DFT results

Formula	Space group	Functional	E$_{form}$ [eV per atom]
AgYTe$_{2}$	P3m1, no. 156	PET-MAD-S 1.6+D3(BJ) (machine-learned potential)	-1.1